K2H2TeS (Cm); HISS; computed band-gap energy: 2.07 eV
RhCu2 (P-62m); DFT-r2SCAN; atomic volume: 12.7 Å³/atom
Hf2RuSi2 (Immm); DFT-r2SCAN; lowest zone-center optical phonon frequency (negative if imaginary): 130.0 1/cm
Zr2TiAu (P4/mmm), biaxially strained by +1.6% in the (100) plane; r²SCAN-L; density of states within about 0.2 eV of the Fermi energy: 0.921 states/eV per atom; strain energy per atom: 4.788 meV/atom; average in-plane stress (σ_xx + σ_yy)/2 (tensile > 0): 2.835 GPa